amorphous InGaZnO4 with 6.9 OH per nm², reaction O-H* + SnMe4 → O-SnMe3* + CH4 (first ligand exchange), 1.16 nm² cell / r2SCAN+rVV10 (remark: one patch of a glass that a learned potential made; charges from the smooth valence density) / Bader charge of the reacting H atom at the transition state: 0.34 e / Bader charge of the reacting Sn atom at the transition state: 1.66 e / Bader charge of the reacting C atom at the transition state: -0.52 e
one Pd atom on a substrate-free 1H-MoS2 single layer with an isolated S vacancy in the upper atomic plane of S / rev-vdW-DF2 on r2SCAN+rVV10 geometries (remark: the same calculation in r2SCAN+rVV10 missed its lab check) / binding energy (at its deepest site, against the free atom, positive if bound): 4.18 eV / energy relative to the free atom (at the transition state for passing through): 1.81 eV / energy relative to an adatom on the pristine sheet (at its deepest site): -1.84 eV / energy relative to an adatom on the pristine sheet (at the transition state for passing through): 4.15 eV
a-Al2O3 with a surface OH coverage of 7.2 per nm², reaction [C5H7O2]* + Hf(NMe2)4 → NMe2* + [C5H7O2]Hf(NMe2)3* (Hf(NMe2)4 = tetrakis(dimethylamido)hafnium) at a full inhibitor layer of acetylacetone (enol) (bound by Hacac + OH* → C5H7O2* + H2O; 3.6 per nm²), less one molecule per cell,, surface cell area 1.11 nm², p = 10 Pa / transition-state theory on optB88-vdW//r2SCAN+rVV10 (remark: not checked against measurements; an unconfirmed saddle; one patch of a glass that a learned potential made; the product can fall back, so it assumes a further step that takes 1 s; the slab has a lower form; with estimated vibrations) / log10 of the net rate per site in s⁻¹, ignoring competing reactions (150 °C): -25.1 / log10 of the net rate per site in s⁻¹, ignoring competing reactions (250 °C): -22.3 / log10 of the net rate per site in s⁻¹, ignoring competing reactions (350 °C): -21.9
SiHF2(ads) on Rh(111) / rev-vdW-DF2 / net Bader charge on the adsorbate: 0.25 e / work function change on adsorption (one adsorbate per 1.01 nm²): 0.35 eV / highest harmonic wavenumber of the adsorbate: 2127 cm-1
amorphous HfO2 with 6.7 OH per nm², reaction HfCl4 → HfCl3* + Cl* at a full inhibitor layer of hexanethiol (bound by HexSH + OH* → C6H13S* + H2O; 4.2 per nm²), less one molecule per cell,, 1.19 nm² cell, gas at 10 Pa / transition-state theory on ωB97M-V//r2SCAN+rVV10 (remark: not checked against measurements; an unconfirmed saddle; one patch of a glass that a learned potential made; with estimated vibrations) / log10 of the rate constant of the reaction from the adsorbed state in s⁻¹ (250 °C): 1.3
amorphous In-Ga-Zn oxide (In:Ga:Zn = 2:3:1), Ga atom (bonded to 4 O at 1.82 to 1.91 Å), defect-free, quenched sample 2 / r2SCAN with semicore states (remark: such values missed their lab check; a learned potential made the glass) / quadrupole coupling C_Q of ⁷¹Ga: -20.0 MHz
thermal ALD of RuAl on Al-terminated RuAl(100) from Ru(acac)3, then AlH3(N(CH3)3), doses: 10 Pa for 2 s then 100 Pa for 10 s, with 5 s purges, acac: acetylacetonate / a mean-field microkinetic model on rev-vdW-DF2 (worse than guessing on published processes) (remark: this model missed its lab check; the model has no sink for the precursor's carbon, so any that stays limits growth; some by-products' volatility is assumed; saturation is unsure, as dense layers rebuild the surface; by-products leave only because the model's crowding weakens their binding; the cycles deposit an excess of the co-reactant's metal, off the film's composition, with solid Al4C3 favoured; the amount may depend on the film's assumed reach; the co-reactant alone keeps depositing its own metal) / net Al growth per cycle (300 °C): 2600 atoms/nm² / net Ru growth per cycle (300 °C): 2.4 atoms/nm²
polar orthorhombic (Pca21) HfO2 with Ga on 12.5% of the cation sites and Ta on 12.5% of the cation sites, stress-free, one quasi-random Hf24Ga4Ta4O64 cell / LDA / mean static permittivity (at fixed strain): 23.1 / static permittivity along the long axis a (at fixed strain): 19.6 / static permittivity along b (at fixed strain): 25.8 / static permittivity along the polar axis c (at fixed strain): 24.0
bare TiN(100) slab, reaction Ru(dmbd)(CO)3 → Ru(dmbd)(CO)2* + CO* (Ru(dmbd)(CO)3 = tricarbonyl(2,3-dimethylbutadiene)ruthenium) at a full inhibitor layer of butylphosphonic acid (bound by BuPO3H2 → PC4H10O3* + ½ H2; 5.6 per nm²), less one molecule per cell,, 1.78 nm² surface unit cell / optB88-vdW//r2SCAN+rVV10 (remark: not checked against measurements; from a constrained structure, not a true saddle; its electronic state is in doubt) / activation barrier (from the adsorbed state): 4.60 eV
TaO2 + Cl⁺ + 2e⁻ channel in the electron ionization of gas-phase TaO2Cl / ωB97M-V//ωB97X-D3(BJ) (remark: not checked against measurements) / thermochemical threshold energy at 0 K: 17.64 eV
aqueous SiH2-Si + H2O reaction (Si–Si cleavage, (100)-like edge of the H-capped Si10 cage), 3 additional explicit water molecules, pure water, direct pathway without an adduct / ωB97M-V/C-PCM//B3LYP-D4 (remark: this method missed its lab check; rough, as its top isn't a saddle) / Gibbs energy barrier at 25 °C (largest rise from the reactants or any minimum reached first): 133.6 kJ/mol / log10 of the Eyring rate per bond in s⁻¹ (25 °C, in pure water): -10.6
interstitial H at the coincidence interface of Al-terminated θ-CuAl2(001) with O-terminated α-quartz SiO2(0001), 1 solute per 1.08 nm², 3:5 surface unit cell match, twist angle 15°, SiO2 strain 3.5% and -0.4% / r²SCAN (remark: not checked against measurements; an idealized interface, with no sites tried inside the SiO2; the partner has distorted) / segregation energy from an interstitial site in bulk CuAl2 (negative if bound) (most stable site): -0.73 eV
TiCl4 adsorbed on bare Ge(111), with adatoms and rest atoms (2×2), coverage 0.60 per nm², reacted: split into TiCl3 (on Ge) and Cl (on Ge), 1 Ti-Cl bond opened / HSE06-D3//r2SCAN+rVV10 (remark: the same calculation in r2SCAN+rVV10 missed its lab check; other products may be lower) / reactive adsorption energy from the gas (negative if exothermic): -1.45 eV
dissociation of SiH2FBr into SiH2Br and F in the gas phase / r2SCAN-D4//ωB97X-D3(BJ) (remark: not checked against measurements) / bond dissociation energy at 0 K: 6.35 eV
N on O's site in a stack of monoclinic HfO2(010) between TiN(001) electrodes with 3.7 more O per nm², monoclinic HfO2 region, 10.0 Å away from the last atomic plane of the electrode at interface 1, bonded to 3×Hf, 9.4×10¹³ cm⁻² / r²SCAN (remark: one site in one model) / charge state at the electrode's Fermi level: -1 e / number of Bader electrons that the electrode gains from the defect: -0.43 / Bader charge of the N atom: -1.66 e / length of the N atom's shortest bond, to Hf: 1.98 Å
YCo2B2 (I4/mmm) / RPBE + Boltzmann transport (remark: the same calculation in r2SCAN missed its lab check) / phonon-limited resistivity at 673 K (along a): 41.3 μΩ cm / phonon-limited resistivity at 673 K (along c): 26.5 μΩ cm / phonon-limited resistivity at 673 K (averaged over directions): 34.9 μΩ cm